DFT results

DFT-PBEsol predicts that Ti2CuAl (space group P4/mmm) (shear strain of +5.4% between the [001] and [110] directions) has a density of states within about 0.2 eV of the Fermi level of 0.982 states/eV per atom, an energy relative to the unstrained cell of 14.01 meV/atom and a shear stress of 5.557 GPa.
DFT-PBE gives α-zirconium monosilicide (space group Pnma) ((001) biaxial strain, ε = +3%) a density of states within about 0.2 eV of the Fermi level of 0.274 states/eV per atom, an energy relative to the unstrained cell of 27.51 meV/atom and a mean in-plane stress, positive in tension of 7.842 GPa.
rSCAN gives germanium-IV a density of states within about 0.2 eV of the Fermi level of 0.165 states/eV per atom.
DFT-PBEsol gives Ru3Pt (space group Imm2) ((001) biaxial strain, ε = +1.5%) a density of states within about 0.2 eV of the Fermi level of 1.115 states/eV per atom, a mean Fermi velocity of 3.851 10⁵ m/s, an energy relative to the unstrained cell of 12.04 meV/atom and a mean in-plane stress, positive in tension of 9.099 GPa.
DFT-r2SCAN predicts that Cu2Al3 (space group P-3m1) (-0.8% biaxial strain in the (0001) plane) has a density of states within about 0.2 eV of the Fermi level of 0.202 states/eV per atom, an energy relative to the unstrained cell of 1.705 meV/atom and a mean in-plane stress, positive in tension of -2.408 GPa.
optB88-vdW predicts that NiCu (space group P4/nmm) has a density of states within about 0.2 eV of the Fermi level of 1.099 states/eV per atom, a mean Fermi velocity of 2.572 10⁵ m/s, a spin polarisation near the Fermi level of -58.56 % and a largest spin moment on one atom of 0.396 μB.
WC gives Si2CGe (space group P3m1) (under 8 GPa pressure) a density of states within about 0.2 eV of the Fermi level of 0.264 states/eV per atom.
DFT-PBEsol predicts that a 2D form of WReS4 (+1% uniaxial strain along the shortest lattice vector) has a density of states within about 0.2 eV of the Fermi level of 0.522 states/eV per atom, an energy relative to the unstrained cell of 0.786 meV/atom and a uniaxial stress, positive in tension of 0.857 N/m.
DFT-PBEsol gives PdNiGe2 (space group P2_1/m) a density of states within about 0.2 eV of the Fermi level of 0.314 states/eV per atom.
DFT-PBEsol predicts that CdSnSbCl (space group Amm2) has a density of states within about 0.2 eV of the Fermi level of 0.299 states/eV per atom and a mean Fermi velocity of 7.420 10⁵ m/s.
TPSS gives PdAg2Cu3Sn2 (space group Pm) (-0.8% uniaxial deformation along [100]) a density of states within about 0.2 eV of the Fermi level of 0.315 states/eV per atom.
DFT-PBE predicts that FeCoB (space group Ima2) ((001) biaxial strain, ε = -2%) has a density of states within about 0.2 eV of the Fermi level of 0.691 states/eV per atom, a spin polarisation near the Fermi level of -19.89 %, a largest spin moment on one atom of 2.057 μB and a mean in-plane stress, positive in tension of -9.172 GPa.
PBEsol+D3(BJ) predicts that In2GaTe2Se (space group Immm) (+3% uniaxial deformation along [010]) has a density of states within about 0.2 eV of the Fermi level of 0.361 states/eV per atom.
DFT (LDA) predicts that RuCoAl2 (space group P2_1) ((100) biaxial strain, ε = +1.5%) has a density of states within about 0.2 eV of the Fermi level of 0.811 states/eV per atom, an energy relative to the unstrained cell of 5.601 meV/atom and a mean in-plane stress, positive in tension of 4.667 GPa.
r2SCAN+rVV10 gives CoAgInSb (space group Pmn2_1) a density of states within about 0.2 eV of the Fermi level of 0.357 states/eV per atom, a spin polarisation near the Fermi level of 2.75 % and a largest spin moment on one atom of 1.148 μB.
DFT-PBEsol gives ScV3As5 (space group P-62m) a density of states within about 0.2 eV of the Fermi level of 0.806 states/eV per atom, a spin polarisation near the Fermi level of 36.23 % and a largest spin moment on one atom of 0.892 μB.
DFT (LDA) predicts that PbSi4C2Ge3 (space group R3m) ((0001) biaxial strain, ε = +2.4%) has a density of states within about 0.2 eV of the Fermi level of 0.198 states/eV per atom.
DFT-PBEsol predicts that Y2Ti2O3S3 (space group P-4m2) (under 7.5 GPa pressure) has a density of states within about 0.2 eV of the Fermi level of 0.555 states/eV per atom, a spin polarisation near the Fermi level of -8.56 % and a largest spin moment on one atom of 0.112 μB.
WC gives Hf3TiN4 (space group Pm-3m) a density of states within about 0.2 eV of the Fermi level of 0.373 states/eV per atom.
rSCAN predicts that Ga2S2Te (space group I4/mmm) (at the lattice parameters of In2S2Te) has a density of states within about 0.2 eV of the Fermi level of 0.907 states/eV per atom.
DFT-r2SCAN gives WMo3 (space group R-3m) a density of states within about 0.2 eV of the Fermi level of 0.514 states/eV per atom and a mean Fermi velocity of 8.156 10⁵ m/s.
DFT-PBE predicts that hcp copper (under 9 GPa pressure) has a density of states within about 0.2 eV of the Fermi level of 0.323 states/eV per atom.
DFT-PBEsol predicts that TiCo (space group Pm-3m) (remark: doubtful) has a density of states within about 0.2 eV of the Fermi level of 1.390 states/eV per atom and a mean Fermi velocity of 3.117 10⁵ m/s.
DFT-r2SCAN predicts that hcp Li (space group P63/mmc) (remark: doubtful) has a density of states within about 0.2 eV of the Fermi level of 0.446 states/eV per atom and a mean Fermi velocity of 8.315 10⁵ m/s.
DFT-r2SCAN predicts that Pd6Ge2Si (space group P-6) ((0001) biaxial strain, ε = -1.2%) has a density of states within about 0.2 eV of the Fermi level of 0.206 states/eV per atom, an energy relative to the unstrained cell of 1.570 meV/atom and a mean in-plane stress, positive in tension of -1.563 GPa.
DFT (LDA) gives HfMoN2 (space group P-6m2) a density of states within about 0.2 eV of the Fermi level of 0.433 states/eV per atom.
DFT-PBEsol gives Al5Co2MnPtNi (space group Pm) (remark: doubtful) a density of states within about 0.2 eV of the Fermi level of 0.487 states/eV per atom.
DFT-PBEsol gives VNb2N3 (space group P-6m2) (at the lattice parameters of VW2N3) a density of states within about 0.2 eV of the Fermi level of 0.135 states/eV per atom.
SCAN gives Fe3GeS4O (space group P-6m2) (at the lattice parameters of V3GeS4O) a density of states within about 0.2 eV of the Fermi level of 0.512 states/eV per atom, a spin polarisation near the Fermi level of -87.89 % and a largest spin moment on one atom of 3.549 μB.
DFT (LDA) gives YInN2 (space group P4/mmm) (remark: doubtful) a density of states within about 0.2 eV of the Fermi level of 0.034 states/eV per atom.
SCAN predicts that WGeSi (space group I4mm) has a density of states within about 0.2 eV of the Fermi level of 0.115 states/eV per atom.
vdW-DF-cx predicts that 1T-titanium diselenide ((0001) biaxial strain, ε = +1%) has a density of states within about 0.2 eV of the Fermi level of 0.275 states/eV per atom, a mean Fermi velocity of 3.504 10⁵ m/s, an energy relative to the unstrained cell of 1.910 meV/atom and a mean in-plane stress, positive in tension of 1.405 GPa.